Calculated properties

At the r2SCAN+rVV10 level, AgIn2Se3I in No. 1 shows a conduction-band density of states effective mass of 0.18 mₑ, a m*e along the lightest axis of 0.17 mₑ, a m*e along the heaviest axis of 0.23 mₑ, a CB to CB+1 separation ΔE at the CBM k-point of 1.60 eV, a DOS effective mass md* for holes of 1.41 mₑ and an effective hole mass mh* along the direction of smallest mass of 0.45 mₑ.
According to HSE06, CsLi(NH2)2 in P6222 has a calculated bandgap energy of 3.81 eV.
At the GW (G0W0@r2SCAN) level, dipotassium oxide in No. 62 (start: r²SCAN) shows a calculated bandgap energy of 4.54 eV.
At the HSE06 level, niobium oxide dibromide in No. 44 shows a calculated bandgap energy of 1.80 eV.